HSE06 + spin-orbit coupling run on ordered Cd0.8Zn0.2O in #79 finished: intrinsic S at T = 600 K (DOS scattering model) = -810 uV/K, intrinsic S at T = 900 K (DOS scattering model) = -515 uV/K
r2SCAN + spin-orbit coupling run on SrP3 in #12 (remark: The undoped crystal's own electrons and holes change the coefficient by 10 μV/K or more up to 10¹⁸ per cm³ at 600 K and up to 10¹⁹ at 900 K, and the second set's often at heavier doping and lower temperature too. Those values, of which some even have their sign reversed, hang on the gap, and on giving electrons and holes the same relaxation time. r2SCAN usually makes a gap too narrow. HSE06 gives these bands a gap of 0.96 eV) finished: intrinsic S at T = 300 K (DOS scattering model) = -805 uV/K, intrinsic S at T = 600 K (DOS scattering model) = -390 uV/K, intrinsic S at T = 900 K (DOS scattering model) = -244 uV/K